Calculations on Fe3Co2 [Fmmm] (+2% biaxial strain in the (100) plane, other dimensions held) with DFT (PBEsol) yield a nearest-neighbor distance averaged over all atoms of 2.438 Å, a minimum distance from Fe to its nearest neighbors of 2.435 Å and a distance from iron to the furthest atom in its first coordination sphere of 2.468 Å.

With DFT (PBEsol), we obtain for orthorhombic S3SeSn4 [Cmmm, no. 65] ((001) biaxial strain, ε_∥ = +2.25%, ε_⊥ = 0) a nearest-neighbor distance averaged over all atoms of 2.919 Å, a minimum distance from S to its nearest neighbors of 2.888 Å and a distance from sulfur to the furthest atom in its first coordination sphere of 2.963 Å.

Calculations on an ultrathin sheet of HfSe2Te with DFT (PBE) yield a nearest-neighbor distance averaged over all atoms of 2.685 Å, an out-of-plane distance between the outermost atoms of 6.871 Å, a unit cell dimension a of 3.849 Å, a b of 5.441 Å and an average nearest-neighbor distance at the 4-coordinate Se site of 2.788 Å.

With DFT (PBEsol), we obtain for LiAlPBr [P63mc] (on the lattice of LiAlPCl) a nearest-neighbor distance averaged over all atoms of 2.348 Å and an average nearest-neighbor distance at the 4-coordinate Br site of 2.730 Å.

Calculations on an ultrathin sheet of HfNbS4 (ε_biax = -1% in plane) with DFT (PBEsol) yield a nearest-neighbor distance averaged over all atoms of 2.471 Å, an out-of-plane distance between the outermost atoms of 3.044 Å, a minimum distance from Nb to its nearest neighbors of 2.461 Å and a distance from niobium to the furthest atom in its first coordination sphere of 2.470 Å.

With DFT (PBE), we obtain for monoclinic GaSeTeTl [C2, no. 5] (sheared by +1.12% between the [100] and [010] axes) a nearest-neighbor distance averaged over all atoms of 2.735 Å, a minimum distance from Se to its nearest neighbors of 2.479 Å and a distance from selenium to the furthest atom in its first coordination sphere of 2.905 Å.

Calculations on AuInO3 [C2/c] (-1% biaxial strain in the (010) plane) with DFT (PBE) (remark: doubtful) yield a nearest-neighbor distance averaged over all atoms of 2.048 Å.

Calculations on a sheet of Hf4SeS3Te4 (+2% biaxial strain in its plane) with DFT (PBEsol) yield a nearest-neighbor distance averaged over all atoms of 2.659 Å, an out-of-plane distance between the outermost atoms of 3.330 Å, a minimum distance from Hf to its nearest neighbors of 2.527 Å and a distance from hafnium to the furthest atom in its first coordination sphere of 2.891 Å.

With DFT (PBE), we obtain for HfSiC2 [P3m1] (-1.5% biaxial strain in the (11-20) plane, other dimensions held) a nearest-neighbor distance averaged over all atoms of 1.962 Å, a minimum distance from C to its nearest neighbors of 1.838 Å and a distance from carbon to the furthest atom in its first coordination sphere of 2.206 Å.

Calculations on GeSiO4 [C2221] (+2% uniaxial strain along [001], other dimensions held) with DFT (PBE) yield a nearest-neighbor distance averaged over all atoms of 1.656 Å, a minimum distance from Si to its nearest neighbors of 1.635 Å and a distance from silicon to the furthest atom in its first coordination sphere of 1.638 Å.

Calculations on tetragonal Al2NP [P-4m2, no. 115] (constrained to the Ga2NP lattice) with DFT-LDA yield a nearest-neighbor distance averaged over all atoms of 2.070 Å and an average nearest-neighbor distance at the 4-coordinate Al site of 2.147 Å.

Calculations on rhombohedral INNi3Sn2 [R3m, no. 160] (uniaxially strained by -1.5% along [1-100], zero transverse strain) with DFT (PBEsol) yield a nearest-neighbor distance averaged over all atoms of 2.094 Å, a minimum distance from Sn to its nearest neighbors of 2.254 Å and a distance from tin to the furthest atom in its first coordination sphere of 2.715 Å.

With PBE+D3(BJ), we obtain for Bi5SbTe6 [P3m1] (+1.5% biaxial strain in the (0001) plane, other dimensions held) a nearest-neighbor distance averaged over all atoms of 3.105 Å, a minimum distance from Bi to its nearest neighbors of 3.077 Å and a distance from bismuth to the furthest atom in its first coordination sphere of 3.275 Å.

Calculations on tetragonal FeMnO6Sr2 [P4/mmm, no. 123] ((100) biaxial strain, ε_∥ = +1.6%, ε_⊥ = 0) with DFT (PBEsol) yield a nearest-neighbor distance averaged over all atoms of 2.072 Å, a minimum distance from Mn to its nearest neighbors of 1.920 Å and a distance from manganese to the furthest atom in its first coordination sphere of 1.922 Å.

Calculations on 4H-Cu (uniaxially strained by +1.5% along [11-20], zero transverse strain) with DFT-LDA yield a nearest-neighbor distance averaged over all atoms of 2.491 Å, a minimum distance from Cu to its nearest neighbors of 2.491 Å and a distance from copper to the furthest atom in its first coordination sphere of 2.526 Å.

Calculations on tetragonal Ni6SbTe2 [I4mm, no. 107] ((110) biaxial strain, ε_∥ = +2%, ε_⊥ = 0) with DFT-LDA yield a nearest-neighbor distance averaged over all atoms of 2.526 Å, a minimum distance from Te to its nearest neighbors of 2.476 Å and a distance from tellurium to the furthest atom in its first coordination sphere of 2.696 Å.